Computed values

- Sr4BiMoH4 [Cmmm]: DFT-PBEsol formation enthalpy -0.15 eV/atom
- NaGaSnO4 [I-4]: DFT (LDA) (remark: doubtful: it relaxed to a cell whose proportions differ from the given one's by over 8%) formation enthalpy -1.87 eV/atom